At the rVV10 level, monoclinic Ti3S2O4 [C2/m] (remark: doubtful: the cell and its end members may not have kept one structure) shows an enthalpy of mixing ΔH_mix from the P-3m1 end members TiS2 and TiO2 of 11.04 meV per atom.
According to RPA@r²SCAN, trigonal Ti3SO5 [P31m] (remark: doubtful: the cell and its end members may not have kept one structure) has an enthalpy of mixing ΔH_mix from the P-3m1 end members TiS2 and TiO2 of 23.07 meV per atom.